Formula	Space group	Case	Method	Calculated width of the largest electronic gap close to EF [eV]	Calculated E_LUMO − E_HOMO [eV]
ordered Cd0.5Zn0.5SiP2	I-4	mercury-for-zinc substitution, 1 out of 5	MS1	1.799	1.799